BLYP run on Na2NiO2 [Cmc21], neutral Ni vacancy, 30-atom cell, from the pure elements (remark: doubtful: it includes the strain energy of another functional's geometry) finished: defect formation enthalpy ΔH_f = 2.13 eV
MACE-MPA-0 (machine-learned potential) run on Zn6S3Se2Te [P3m1], neutral Zn vacancy (site 6 of 6), 36-atom cell, from the pure elements finished: defect formation enthalpy ΔH_f = 2.95 eV
MACE-MPA-0 (machine-learned potential) run on ScFeAl2 [P4/mmm], neutral Al vacancy, 32-atom cell, from the pure elements finished: defect formation enthalpy ΔH_f = 2.74 eV
r2SCAN meta-GGA run on BiSbTe3, neutral Te vacancy (next to 3 Bi and 3 Sb) in a sheet, 20-atom cell, from the pure elements finished: defect formation enthalpy ΔH_f = 1.83 eV
PET-OMat-S (machine-learned potential) run on V2Mn3Ru3 [R3m], neutral Mn vacancy (next to 1 Mn, 7 Ru and 6 V), 32-atom cell, from the pure elements finished: defect formation enthalpy ΔH_f = 1.65 eV
r2SCAN meta-GGA run on GaAl2P2Sb [Imm2], neutral Al vacancy (next to 4 P), 30-atom cell, from the pure elements finished: defect formation enthalpy ΔH_f = 4.60 eV
HSE06 hybrid DFT run on Si6CGe5 [Pm], neutral Si vacancy (site 2 of 6), 24-atom cell, from the pure elements (remark: doubtful: it includes the strain energy of another functional's geometry) finished: defect formation enthalpy ΔH_f = 2.78 eV
DFT-LDA run on CdMg4ZnO6 [Cm], neutral Cd interstitial, 36-atom cell, from the pure elements (remark: doubtful: it includes the strain energy of another functional's geometry) finished: defect formation enthalpy ΔH_f = 3.66 eV
r2SCAN meta-GGA run on In3Ga3P4As2 [Pmm2], neutral In vacancy (next to 4 P), 24-atom cell, from the pure elements finished: defect formation enthalpy ΔH_f = 4.57 eV
HSE06 hybrid DFT run on LaIrAl [Pnma], neutral Al vacancy, 24-atom cell, from the pure elements (remark: doubtful: it includes the strain energy of another functional's geometry) finished: defect formation enthalpy ΔH_f = 2.38 eV
MACE-MPA-0+D3(BJ) (machine-learned potential) run on In5Ga3TeSe7 [P3m1], neutral Te-on-Ga antisite (site 2 of 3), 48-atom cell, from the pure elements finished: defect formation enthalpy ΔH_f = 1.90 eV
r2SCAN meta-GGA run on Ga2Al5P4As3 [P1], neutral H interstitial defect, 28-atom cell, from the pure elements finished: defect formation enthalpy ΔH_f = 1.99 eV
SCAN+rVV10 run on AgFeI4 [I-4], neutral Ag vacancy, 30-atom cell, from the pure elements (remark: not the ground state; doubtful: it includes the strain energy of another functional's geometry) finished: defect formation enthalpy ΔH_f = 0.87 eV
MACE-MPA-0 (machine-learned potential) run on InGa5P3Sb3 [P1], neutral Sb vacancy (site 3 of 3), 24-atom cell, from the pure elements finished: defect formation enthalpy ΔH_f = 1.81 eV
PET-MAD-S 1.6 (machine-learned potential) run on RuNiGe4 [Fmmm], neutral Ru vacancy, 24-atom cell, from the pure elements finished: defect formation enthalpy ΔH_f = 1.57 eV
r2SCAN+SOC run on Zr4GeSi [P4/mcc], neutral Kr interstitial defect, 24-atom cell, from the pure elements (remark: doubtful: it includes the strain energy of another functional's geometry) finished: defect formation enthalpy ΔH_f = 9.19 eV
r2SCAN meta-GGA run on Cd3Hg2ZnTe6 [P1], neutral Te vacancy (site 1 of 6), 36-atom cell, from the pure elements (remark: doubtful: it includes the strain energy of another functional's geometry) finished: defect formation enthalpy ΔH_f = 1.70 eV
DFT-LDA run on Si2GeSn [P-3m1], neutral Si vacancy (next to 1 Ge and 3 Sn), 32-atom cell, from the pure elements (remark: doubtful: it includes the strain energy of another functional's geometry) finished: defect formation enthalpy ΔH_f = 1.73 eV
r2SCAN meta-GGA run on V3NiO8 [C2], neutral Ni-on-vanadium antisite (site 1 of 2), 24-atom cell, from the pure elements (remark: doubtful: it includes the strain energy of another functional's geometry) finished: defect formation enthalpy ΔH_f = 4.71 eV
TM run on MgZn5O6 [C2/m], neutral Mg-on-Zn antisite (site 3 of 3), 36-atom cell, from the pure elements (remark: doubtful: it includes the strain energy of another functional's geometry) finished: defect formation enthalpy ΔH_f = -2.92 eV
MACE-MPA-0 (machine-learned potential) run on InGa3Sb4 [Pmm2], neutral In-on-Ga antisite (site 1 of 2), 32-atom cell, from the pure elements finished: defect formation enthalpy ΔH_f = 0.14 eV
r2SCAN meta-GGA run on TbCuSi [P63/mmc], neutral Tb vacancy, 24-atom cell, from the pure elements (remark: doubtful: it includes the strain energy of another functional's geometry) finished: defect formation enthalpy ΔH_f = 4.51 eV
MS-PBEl run on In2Ga3As3Sb2 [Cm], neutral As vacancy (next to 3 Ga and 1 In), 30-atom cell, from the pure elements (remark: doubtful: it includes the strain energy of another functional's geometry) finished: defect formation enthalpy ΔH_f = 2.48 eV
SevenNet-0+D3(BJ) (machine-learned potential) run on SnSi3O8 [C2], neutral O vacancy (site 1 of 4), 24-atom cell, from the pure elements finished: defect formation enthalpy ΔH_f = 5.21 eV
SCAN+rVV10 run on In2AlAsSb2 [P3m1], neutral Al-on-Sb antisite (site 3 of 4), 36-atom cell, from the pure elements (remark: doubtful: it includes the strain energy of another functional's geometry) finished: defect formation enthalpy ΔH_f = 2.16 eV
PBEsol+D3(BJ) run on germanium diselenide (GeSe2) [I-42d], neutral Ge vacancy, 30-atom cell, Ge-rich (remark: doubtful: it includes the strain energy of another functional's geometry) finished: defect formation enthalpy ΔH_f = 2.38 eV
DFT (PBEsol) run on Y2Sc2Ge2N [I4/mmm], neutral C interstitial defect, 35-atom cell, from the pure elements finished: defect formation enthalpy ΔH_f = 1.14 eV
PET-OMat-S (machine-learned potential) run on TiTa2NbC3 [R3m], neutral C vacancy (next to 3 Nb and 3 Ta), 28-atom cell, from the pure elements finished: defect formation enthalpy ΔH_f = 1.53 eV
r2SCAN+SOC run on PbOsO3 [I41/amd], neutral Os interstitial, 40-atom cell, from the pure elements (remark: doubtful: it includes the strain energy of another functional's geometry) finished: defect formation enthalpy ΔH_f = 4.11 eV
r2SCAN meta-GGA run on Ba2MgGa4Al3 [P-4m2], neutral Ba vacancy, 30-atom cell, from the pure elements finished: defect formation enthalpy ΔH_f = 3.45 eV
DFT (PBEsol) run on HgZn3STe3 [P3m1], neutral Zn-on-Te antisite (next to 4 Zn), 32-atom cell, from the pure elements (remark: doubtful) finished: defect formation enthalpy ΔH_f = 3.06 eV
HSE06 hybrid DFT run on Ba2AuN2 [P-1], neutral N vacancy, 30-atom cell, from the pure elements (remark: doubtful: it includes the strain energy of another functional's geometry) finished: defect formation enthalpy ΔH_f = 0.57 eV